r²SCAN predicts that the recoil ejection of Ti from the surface of initially bare TiN(100), then modified (N replaced by O: 8.4 per nm²) (kick along the outward normal to the Ti atom, which has 2 Ti-N and 3 Ti-O bonds to the surface and lies 0.36 Å below the highest atom, 0.71 nm² cell at 0 K) has a mean length of its Ti-N bonds to the surface (before the kick) of 2.01 Å, a mean length of its Ti-O bonds to the surface (before the kick) of 2.16 Å, a pre-kick Bader charge of the kicked Ti of 1.64 e, an average Bader charge on the bonded N neighbours prior to recoil of -1.81 e and an average Bader charge on the bonded O neighbours prior to recoil of -1.44 e.